DFT results

With DD-PBE0, we obtain for interstitial H in amorphous Ga-Zn oxide (Ga:Zn = 1:2) (mean over samples) (remark: a learned potential made the glass; not checked against measurements) a transition level below conduction band (+1/-1, between each charge's most stable site, counting only the hydride at -1) of 0.08 eV and a transition level below conduction band (+1/-1, between each charge's most stable site) of 0.11 eV.
With r2SCAN, we obtain for amorphous In-Al-Zn oxide (In:Al:Zn = 1:1:1) (remark: a learned potential made the glass; not checked against measurements) a share of O atoms with coordination number 2 of 1 %, a share of O atoms with coordination number 3 of 57 %, a share of O atoms with coordination number 4 of 42 % and a share of O atoms with coordination number 5 of 1 %.
With transition-state theory on ωB97M-V//r2SCAN+rVV10, we obtain for the reaction N-H* + Ru(EtCp)2 → N-Ru(EtCp)* + EtCpH (Ru(EtCp)2 = bis(ethylcyclopentadienyl)ruthenium) at a full inhibitor layer of acetic acid (bound by AcOH + NH2* → C2H3O2* + NH3; 4.3 per nm²) on amorphous Si3N4 with 4.3 NH2 and 4.3 NH per nm² (1.16 nm² cell, gas at 10 Pa) (remark: not checked against measurements; a spectator ligand has slipped on or left its metal; its edge-sharing tetrahedra may be unusually reactive; one patch of a glass that a learned potential made; the slab has a lower form; with estimated vibrations) a log10 of the net rate per site in s⁻¹, ignoring competing reactions (150 °C) of -30.3, a log10 of the net rate per site in s⁻¹, ignoring competing reactions (250 °C) of -24.8 and a log10 of the net rate per site in s⁻¹, ignoring competing reactions (350 °C) of -21.1.
Calculations on an O atom (bonded to 1 S at 1.53 Å and 1 Al at 1.87 Å with an angle of 149°; 0.0 Å from the defect's centre; 0.2 Å into the amorphous Al2O3 from the interface) at an O dangling bond (backed by one Al) (charge +1; 0.2 Å into the amorphous Al2O3 from the interface) in a stack of amorphous Al2O3 on monolayer MoS2 with PBEsol ΔSCF on HSE06+D3(BJ) geometries (remark: atoms' shifts narrowly missed their lab check; one small model of the interface; atoms move off their sites) yield a core-level O 1s binding-energy shift (relative to the mean line inside the amorphous Al2O3 without the defect) of 1.51 eV, an initial-state part of the O 1s shift (relative to the mean line inside the amorphous Al2O3 without the defect) of 2.74 eV and a final-state (screening) part of the O 1s shift (relative to the mean line inside the amorphous Al2O3 without the defect) of -1.23 eV.
Calculations on an N atom (in C6H6N; bonded to H and C, and to 3 Mg of the surface; donating 2 H bonds to O) of the adsorbed product of the step OH* + aniline → NHPh* + H2O on (111) facet of MgO, hydroxylated to 13.1 bridging OH per nm² (adsorption density 1.09 nm⁻²) with PBEsol ΔSCF on r2SCAN+rVV10 geometries (remark: not checked against measurements; the product may have lower forms) yield a core-level N 1s binding-energy shift (relative to N bonded to 2 H and C in gaseous aniline) of -5.13 eV.
Calculations on the copper interstitial in c-boron nitride (-1 charge state, excluding phonon scattering by free carriers) with PBEsol (partly with r2SCAN force constants) + T-matrix and Boltzmann transport (remark: the same calculation in r2SCAN missed its lab check on dopants that give free carriers; the defect's scattering is probably a little low; from a small supercell, whose images affect the defect strongly) yield a lattice thermal conductivity at 300 K (1e17 defects/cm³) of 861 W/(m K), a lattice thermal conductivity at 300 K (1e18 defects/cm³) of 810 W/(m K), a lattice thermal conductivity at 300 K (1e19 defects/cm³) of 594 W/(m K) and a lattice thermal conductivity at 300 K (1e20 defects/cm³) of 249 W/(m K).
Calculations on the gas-phase dissociative ionization e⁻ + dmp → (CH3)2NCH2CHCH2⁺ + H + 2 e⁻ (parent molecule: 3-dimethylaminopropyl radical) with PBE0-D3(BJ)//ωB97X-D3(BJ) (remark: not checked against measurements) yield a thermochemical threshold energy at 0 K of 8.99 eV.
With r2SCAN+rVV10, we obtain for the reaction Hf(NMe2)4 → Hf(NMe2)3* + NMe2* (Hf(NMe2)4 = tetrakis(dimethylamido)hafnium) at a full inhibitor layer of ethanethiol (bound by EtSH → C2H5S* + ½ H2; 6.3 per nm²) on bare (0001) face of ruthenium (cell footprint 1.57 nm²) (remark: not checked against measurements; a structure isn't fully relaxed; from a constrained structure, not a true saddle) a transition-state energy (relative to the separated reactants) of 4.12 eV, an activation barrier (from the adsorbed state) of 4.81 eV and a shift of the transition-state energy by the inhibitor (inhibited less uninhibited surface, each at its best site) of 7.31 eV.
With PBEsol (partly with r2SCAN force constants) + T-matrix and Boltzmann transport, we obtain for iron at the gallium position in indium gallium zinc oxide (R3m, no. 160) (ordered structure, charge state +1, 4 unpaired electrons, phonon-carrier scattering neglected, defect concentration 1×10²⁰ cm⁻³, T = 300 K, RTA) (remark: the same calculation in r2SCAN missed its lab check on dopants that give free carriers; the defect's scattering is probably a little low; leaves out scattering by the defect's spin or reorientation; the change in the bonds probably reaches beyond the atoms calculated; the real, disordered material conducts heat much less well) a phonon frequency (below which 50% of the heat is carried) of 1.6 THz and a phonon mean free path (below which 50% of the heat is carried) of 190 nm.
With transition-state theory on optB88-vdW//r2SCAN+rVV10, we obtain for the reaction O-H* + MoCl5 → O-MoCl4* + HCl at a full inhibitor layer of pivalic acid (bound by tBuCOOH + OH* → C5H9O2* + H2O; 3.6 per nm²) on amorphous Al₂O₃ with 7.2 OH/nm² (cell footprint 1.11 nm², gas pressure set to 10 Pa) (remark: not checked against measurements; from a constrained structure, not a true saddle; one patch of a glass that a learned potential made; the final products' energy is unknown; the slab has a lower form; with estimated vibrations) a log10 of the net rate per site in s⁻¹, ignoring competing reactions (250 °C) of -41.7, a log10 of the net rate per site in s⁻¹, ignoring competing reactions (400 °C) of -33.0 and a log10 of the net rate per site in s⁻¹, ignoring competing reactions (550 °C) of -27.4.
Calculations on gaseous SiFClBr⁺ (singlet, cation of: bromochlorofluorosilyl radical) with ωB97X-D3(BJ) yield a Si-F distance of 1.542 Å, a Si-Cl distance of 1.936 Å, a Si-Br distance of 2.082 Å, a Br-Si-Cl angle of 125 degrees, a Br-Si-F angle of 118 degrees and a Cl-Si-F angle of 117 degrees.
With r2SCAN ΔSCF, we obtain for a Zn atom (neighbours O at 1.89, 1.94, 2.03 and 2.22 Å; nearest metal Ga at 3.22 Å; 2.47 Å from the defect) at interstitial H (charge +1; as a hydroxyl; nearest metals In at 2.5 Å, Zn at 2.5 Å, Zn at 2.5 Å, Ga at 2.9 Å and In at 3.2 Å) in amorphous In-Ga-Zn oxide (In:Ga:Zn = 1:1:2) (remark: not checked against measurements; a learned potential made the glass; without the cell's charged background, about 0.2 eV higher per unit of positive charge) a core-level Zn 2p binding-energy shift (relative to its element's mean in the defect-free film) of 0.59 eV.